Computed values

ordered Cs0.5KRb0.5NO8Br (space group C222)
functional: DFT (PBE)
remark: doubtful: the cell and its end members may not have kept one structure
formation energy referenced to the I-4m2 phases of CsKNO8Br and KRbNO8Br: -0.037 meV atom⁻¹